Compound & Space group & Method & Result \\
\hline
Na7Al(CO3)2(HCO3)2F4 & P-1 & r2SCAN shifted to the HSE06 gap & refractive index for 589 nm light polarised at an angle of 14° to the b-axis 1.39; refractive index at 589 nm in a direction 49° from the a axis 1.52; RI at 589 nm (24° from the c axis) 1.56 \\
Ti3V2As3 & P63/mcm & r²SCAN & net magnetic moment μ 0.06 Bohr magnetons per atom \\
C10H20O2 & P21 & r2SCAN+rVV10 & elastic stiffness constant C11 24.2 GPa; elastic stiffness constant C12 8.3 GPa; elastic stiffness constant C13 3.7 GPa; elastic stiffness constant C22 17.4 GPa; elastic stiffness constant C23 10.0 GPa; elastic stiffness constant C33 18.8 GPa \\
Sr2Ni2In & C2/c & r²SCAN & plasma frequency ωp 2.22 eV; Fermi-surface rms average of vF 2.80 ×10⁵ m/s; ρ0λ product 31.9 ×10⁻¹⁶ Ω m²; plasma frequency along the direction where it is lowest 1.88 eV; ħω_p (max) 2.65 eV; ρλ along the most favorable axis 24.0 ×10⁻¹⁶ Ω m² \\
ScCrRh2 & P4/mmm & r²SCAN & resistivity–mean free path product along the worst axis 15.7 ×10⁻¹⁶ Ω m² \\
FeTiAsO6 & P-31c & r2SCAN + SOC & magnetocrystalline anisotropy constant -0.32 MJ/m³; magnetic anisotropy energy (MAE) -0.18 meV per magnetic atom \\
Mg6NiFeO8 & Pmmm & HSE & largest magnitude of the magnetisation integrated over one Fe-centred atomic sphere 3.41 μ_B; largest magnitude of the magnetisation integrated over one Ni-centred atomic sphere 1.66 μ_B \\
Ti2FeNiBi2 & I-42d & r²SCAN & me* in the ab plane 1.5 m0; electron effective mass along c 2.1 m0 \\
Li2PbNpCl8 & P-1 & r2SCAN+U & average net Bader charge per Li atom 0.90 e; average net Bader charge per Pb atom 1.37 e; average net Bader charge per Np atom 2.36 e; average net Bader charge per Cl atom -0.69 e \\
Nb5VRu2 & I4/mmm & r²SCAN & average Bader volume per Nb atom 15.4 Å^3; average Bader volume per V atom 12.6 Å^3; average Bader volume per Ru atom 19.9 Å^3 \\
KRaUO4 & I4mm & r2SCAN+U shifted to the HSE06 gap & refractive index perpendicular to the c axis at 589 nm 1.90; refractive index nc at 589 nm 1.97 \\
Cr5P3 & I4/mcm & r²SCAN & theoretical energy gap 0.00 eV \\
KSrVCl6 & P-31c & r2SCAN+U+rVV10 & Curie transition temperature 0.61 K; T_ord (mean field) 0.97 K; Weiss temperature θW 0.97 K; spin-wave bandwidth 0.64 meV; spin-wave stiffness 1.1 meV Å²; micromagnetic exchange stiffness 0.00 pJ/m \\
Ca2FeAgN & P4/mmm & r²SCAN & plasma frequency ωp 2.91 eV; Fermi-surface rms average of vF 2.76 ×10⁵ m/s; ρ0λ product 18.6 ×10⁻¹⁶ Ω m²; plasma frequency along the direction where it is lowest 2.52 eV; ħω_p (max) 3.57 eV; ρλ along the most favorable axis 16.1 ×10⁻¹⁶ Ω m² \\
Pd4AuSe8 & F-43m & r²SCAN & σ_abs/V for a small spherical nanoparticle in water at λ = 400–700 nm 16 μm²/μm³; σ_abs/V for a small spherical nanoparticle in water at λ = 700–1350 nm 4.6 μm²/μm³ \\
CaLuAuTe3 & P21/m & r2SCAN+rVV10 & lutetium 5d occupation number per atom 2.1; lutetium 4f occupation number per atom 14; VBM-referenced center of mass of the occupied Lu 4f partial DOS -5.52 eV; gold 5d occupation number per atom 9.8; VBM-referenced center of mass of the occupied Au 5d partial DOS -4.50 eV; tellurium 5s occupation number per atom 1.8 \\
Ti3PtGa2 & P4/mmm & r²SCAN & electronic density of states N(EF) with SO coupling 0.47 per eV per atom \\
MgBeS2 & I-42d & HSE & theoretical minimum direct energy gap 4.18 eV; theoretical band gap with SOC 4.16 eV \\
Sr2MgPd2Al & Ibam & r²SCAN & average net Bader charge per Sr atom 1.27 e; average net Bader charge per Mg atom 1.42 e; average net Bader charge per Pd atom -2.63 e; average net Bader charge per Al atom 1.30 e \\
Sc3PdC4 & Immm & r²SCAN & ε2^inter(0.5 eV) 19; ε2^inter(0.75 eV) 24; ε2^inter(1 eV) 27; ε2^inter(1.25 eV) 30; ε2^inter(1.5 eV) 25; ε2^inter(2 eV) 12 \\
AlTiV2O6 & R3 & r2SCAN+U & volume per atom 9.9 Å³/atom \\
La3Au2Ge4 & C2/m & r²SCAN & free-carrier plasma energy without interband screening 2.70 eV; smallest principal Drude plasma energy ħω_p 1.93 eV; first (lowest) plasmon energy 12.87 eV; percentage of solar radiation absorbed by an opaque slab 50 %; visible transmittance T_vis at a film thickness of 10 nm 29 %; bandwidth of hyperbolic dispersion 0.00 eV \\
TiPd3In2 & Cmmm & r²SCAN & average Bader volume per Ti atom 9.9 Å^3; average Bader volume per Pd atom 19.2 Å^3; average Bader volume per In atom 17.1 Å^3 \\
SrLaAuSi3 & Fmmm & r²SCAN & plasma frequency ωp 2.90 eV; Fermi-surface rms average of vF 4.15 ×10⁵ m/s; ρ0λ product 25.6 ×10⁻¹⁶ Ω m²; plasma frequency along the direction where it is lowest 2.58 eV; ħω_p (max) 3.42 eV; ρλ along the most favorable axis 19.2 ×10⁻¹⁶ Ω m² \\
Zr4Cu & I4/m & r²SCAN & real permittivity ε′ at 633 nm -3.8; ε2 at 633 nm 21 \\
Li6B4O9 & P21/c & r2SCAN shifted to the HSE06 gap & threshold energy for direct absorption of 1 per micrometer 7.34 eV; theoretical absorption onset relative to the band gap 0.46 eV; threshold energy for direct absorption of 10 per micrometer 8.42 eV; direct optical absorption coefficient α at λ = 589 nm 0.00 per μm; maximum theoretical PV efficiency for a 0.5-micrometer-thick absorber (direct absorption only) 0.0 % \\
C18H16Cl2 & P-1 & r2SCAN+rVV10 & main component Vzz of the EFG tensor at Cl 33.2 ×10²¹ V/m²; electric field gradient asymmetry η at the chlorine nucleus 0.18; magnitude of the Cl quadrupole coupling constant 65.5 MHz; highest ν_NQR(Cl) 32.9 MHz \\
H10B2N2 & Pc & HSE & theoretical energy gap 7.50 eV \\
Li4InTaO6 & C2 & r²SCAN & main component Vzz of the EFG tensor at In 3.41 ×10²¹ V/m²; electric field gradient asymmetry η at the indium nucleus 0.48; magnitude of the In quadrupole coupling constant 63.6 MHz; highest ν_NQR(In) 10.4 MHz; main component Vzz of the EFG tensor at Ta -3.56 ×10²¹ V/m²; electric field gradient asymmetry η at the tantalum nucleus 0.08 \\
YRh2 & P63/mmc & r²SCAN & ε2^inter(0.5 eV) 94; ε2^inter(0.75 eV) 86; ε2^inter(1 eV) 58; ε2^inter(1.25 eV) 42; ε2^inter(1.5 eV) 35; ε2^inter(2 eV) 30 \\
L12 Mg3In & Pm-3m & r²SCAN & elastic stiffness constant C11 76.3 GPa; elastic stiffness constant C12 28.8 GPa; elastic stiffness constant C44 23.7 GPa \\
Rh5Ir & Cmmm & r²SCAN & Rh 4d PDOS at EF (states/eV/Rh atom) 1.07; Ir 5d PDOS at EF (states/eV/Ir atom) 1.06 \\